Compound, Symmetry, Case, Theory, Remark, Result, measured
Ni2AgZn, Fm-3m, at 16 gigapascals, optB88-vdW, -, mean atomic volume 12.0 Å³/atom, -
BeZnTe2, Pmc21, -, HSEsol, -, mean atomic volume 24.8 Å³/atom, -
ordered AgBr0.2I0.8, I4/mmm, "(110) biaxial strain, ε = -2%", r2SCAN, -, strain-induced change in total energy 4.613 meV per atom; average of the two in-plane principal stresses (tension taken as positive) -1.410 GPa, -
HfTaSe2Te2, P2/m, -, rev-vdW-DF2, -, minimum optical phonon frequency ω_min at the Γ point (imaginary modes negative) 70.83 1/cm, -
LiHg2TlS4, I-42m, -, PBEsol, -, bulk modulus K 45 GPa, -
ordered Hf1.5Zr0.5ZnIn, I4mm, -, r2SCAN, -, density 10.43 g/cc; nearest-neighbor distance averaged over all atoms 2.919 angstrom; unit-cell edge length a 4.321 angstrom; lattice parameter c 16.84 angstrom; average distance d_avg from Zr to the 12 nearest atoms 3.037 angstrom; average distance d_avg from Hf to the 12 nearest atoms 3.030 angstrom, -
Ti2NbIr, Ama2, -, PBEsol, -, mean atomic volume 15.7 Å³/atom, -
Ti3Mo3IrAl, R3, -, r2SCAN, -, intrinsic resistivity at 300 K 90.7 μΩ·cm, -
ZrS2, R-3m, "(0001) biaxial strain, ε = +3%", rev-vdW-DF2, -, mean atomic volume 24.0 Å³/atom, -
Y2ScCu2AgO6, C2, -, r2SCAN, -, maximum zone-centre phonon frequency ω_max of the modelled cell 661.5 1/cm; enthalpy of mixing ΔH_mix from the C2/m end members Y2ScCu3O6 and Y2ScAg3O6 14.71 meV per atom, -
CrB-type YGe, -, "(001) biaxial strain, ε = -1.6%", r2SCAN, -, computed VBM–CBM gap 0.00 eV, "unstrained YGe (Cmcm): band gap = 0 eV (metallic, no gap)"
Pb4MgSe2Te3, R3m, -, MACE-MPA-0 (machine-learned potential), without LO-TO splitting, highest phonon wavenumber at q = 0 (without LO–TO splitting) 204 1/cm, -
SrAlSnH, P3m1, -, mTASK, -, electron band mass 0.26 m_e, -
r-BS, -, -, HSE06, doubtful: it includes the strain energy of another functional's geometry, formation energy -0.46 eV atom⁻¹, -
Ag2ZnSiTe4, I-42m, -, HSE06, -, computed VBM–CBM gap 0.97 eV, -
WPtRu, P4/nmm, on the lattice of WPtCu, PBEsol, -, intrinsic resistivity at 300 K 18.5 μΩ·cm, -